First-principles data

## SrMoF6 in P312, neutral Li interstitial, 24-atom cell
r2SCAN+D3(BJ)-ATM results
net spin moment of the cell: 7 μB
largest spin moment on one atom: 1.488 μB

## Heusler FeCo2Ga, sodium-on-iron substitution, site fraction 1/8
DFT-r2SCAN results
net spin moment of the cell: 37.36 μB
largest spin moment on one atom: 2.974 μB

## Mg2ZnS2Se in Cmc21, bismuth-on-zinc substitution, site fraction 1/8
DFT-r2SCAN results
net spin moment of the cell: 1 μB
largest spin moment on one atom: 0.313 μB

## Y7CoI12 in R-3, neutral yttrium vacancy defect (6-fold site), calculated in a cell of 40 atoms
DFT-PBEsol results
net spin moment of the cell: 3 μB
largest spin moment on one atom: 0.097 μB

## ThFe4P12 in Im-3, neutral Fe-on-P antisite, 34-atom cell
PBEsol+U results
net spin moment of the cell: 3 μB
largest spin moment on one atom: 2.911 μB

## Ba3Ga3Si2NbO14 in P321, H substituting for O (site 1 of 3), 7.14% H
r2SCAN+D3(BJ) results
net spin moment of the cell: 1 μB
largest spin moment on one atom: 0.546 μB

## Mn5O8 in R-3m, neutral Mn vacancy (site 2 of 3), 26-atom cell
HSEsol results
net spin moment of the cell: 31 μB
largest spin moment on one atom: 4.229 μB

## MgMnTeO6 in P312, neutral interstitial manganese, calculated in a cell of 27 atoms
PBEsol+SOC results
remark: not the ground state
net spin moment of the cell: 9.993 μB
largest spin moment on one atom: 2.572 μB
largest orbital moment on one atom, in size: 0.021 μB